m-HfO₂, Sn-Si pair (SnHf–SiHf), charge +1, spin 1/2, about C1 symmetry, nucleus: O with 4 Hf at 2.14 to 2.31 Å, 2.48 Å from the atom with the most spin by PBEsol on HSE06 geometries => Fermi contact hyperfine coupling a_iso of ¹⁷O -13.2 MHz, A_dip(¹⁷O) (A∥ = A_iso + 2A_dip) -9.74 MHz, ¹⁷O NQCC -0.88 MHz, net spin within the atom's Voronoi cell 0.060 electrons